First-principles data

Ruddlesden–Popper Ba3Zr2O7, neutral O vacancy (VO) (site 1 of 3), 24-atom cell
functional: PBEsol
average outward displacement of the defect's nearest neighbors: 0.006 Å
largest displacement of a host atom: 0.126 Å

trigonal Ge3Si in P3m1, neutral Si vacancy (VSi) (site 2 of 2), 32-atom cell
functional: PBE
average outward displacement of the defect's nearest neighbors: -0.108 Å
largest displacement of a host atom: 0.500 Å